Computed values

* alpha-Co2Si: r2SCAN meta-GGA magnetisation 0.57 T, size of the spin polarisation at Fermi level 29 %, lead of parallel spins over the best other order 16 meV per magnetic atom